First-principles data

formula & case & functional & remark & result \\
\hline
amorphous SiO2 with one OH group to six Si (modelled as Si36O75H6) & reaction Si-O + H2O → Si-OH + H-O of one molecule with one Si-O bond, at one 1.62 Å bond picked for a low product, with the attacked Si bonded to 4 O, and the leaving O to 2 Si at an angle of 152° to the bond & rev-vdW-DF2 on r²SCAN+rVV10 geometries & barely checked against measurements; the glass is a bond-switching model; probably about 0.2 eV too low, to judge by coupled cluster on molecules & TS energy (relative to the isolated molecule and bare glass) 0.74 eV; E_TS − E(lowest state of the molecule beside the bond) 1.48 eV \\
model SiOCH: methylated a-SiO2, 2.8 Si-CH3 nm⁻², 1.4 OH nm⁻² & reaction O-H* + Ru(PhEt)(Et-chd) → O-Ru(PhEt)(Et-chd·H)* (Ru(PhEt)(Et-chd) = (1-ethyl-1,4-cyclohexadiene)(ethylbenzene)ruthenium) at a full inhibitor layer of (dimethylamino)trimethylsilane (bound by SiMe3(NMe2) + H* → SiC3H9* + C2H7N; 0.7 per nm²), A = 1.45 nm², P = 10 Pa & transition-state theory on r²SCAN+rVV10 & not checked against measurements; a spectator ligand has slipped on or left its metal; one patch of a glass that a learned potential made; the slab may have a lower form; with estimated vibrations & log10(k_rev/s⁻¹) at 250 °C -0.2 \\
amorphous In-Zn-O with In:Zn = 1:5 & In atom (bonded to 5 O; 3.38 Å from the defect) at interstitial H (charge -1; as a hydroxyl; nearest metals Zn at 2.4 Å, Zn at 2.4 Å, Zn at 2.6 Å, Zn at 2.8 Å and Zn at 2.9 Å) & DFT (r2SCAN) & not checked against measurements; a learned potential made the glass; it may ionize in a larger cell; metals trap two of the electrons, and in HSE06 such forms are almost never as stable as charge +1; includes a lasting rearrangement of the glass; without the cell's charged background, about 0.2 eV higher per unit of positive charge; with the core hole its sign may differ & initial-state contribution to the In 1s binding energy shift from the average over In atoms in the defect-free film 0.19 eV; In 1s BE shift (initial state only, same atom, defective minus pristine) 0.01 eV \\
m-ZrO2 & cadmium dopant on a zirconium site, q = 0 & DFT (r2SCAN) & such values missed their lab check & initial-state O 1s core-level binding-energy shift relative to the perfect crystal, averaged over 2 atoms 3.6 Å from the defect center -0.06 eV; O 1s binding energy shift relative to defect-free bulk in the initial-state approximation (single atom 4.5 Å from the defect centre) 2.88 eV \\